Q: What does r2SCAN give for Ti2PtAgAl2 [P-6m2, #187]?
A: The Bader partial charge averaged over Ti sites is 1.27 e, the Bader partial charge averaged over Pt sites is -3.22 e, the Bader partial charge averaged over Ag sites is -1.99 e and the Bader partial charge averaged over Al sites is 1.34 e.